Simulation summary

We ran r2SCAN+D3(BJ) on the In₂Ga₂P₃As (11-20) surface (P3m1) (8.0 Å thick layer) and found that its ionization potential is 5.51 eV.
We ran PBEsol on the Na₂ScO₆I (11-20) surface (R-3) (11.0 Å thick layer) and found that its ionization potential is 6.29 eV.
When the YGaSe₂ (11-20) surface (R-3m) (6.0 Å thick layer) is calculated with r2SCAN, the ionization potential is 4.12 eV.
When a 2D form of Mo₂S₃Se (Pmc2₁) (thickness 1 layer) is calculated with r2SCAN+D3(BJ)-ATM (remark: doubtful), the ionization potential is 6.18 eV.